Computed values

When near-interfacial nitrogen vacancy in the HfO2/GaN(0001) system (3.5 Å into the GaN from interface 2, the N face, (000-1), of GaN against HfO2, at a site bonded to 4 Ga) is calculated with hybrid DFT (HSE06) (remark: one site in one model; a metastable level; this method missed its lab check), the ET,vert(0→-1) − EV(GaN) is 3.86 eV, the E(q = -1, geometry of q = 0) − E(q = -1, relaxed geometry) is 0.82 eV, the ET,vert(-1→0) − EV(GaN) is 2.17 eV, the E(q = 0, geometry of q = -1) − E(q = 0, relaxed geometry) is 0.87 eV and the offset ΔQ of the potential energy minima in the configuration coordinate diagram, 0/-1 is 4.9 amu^½ Å.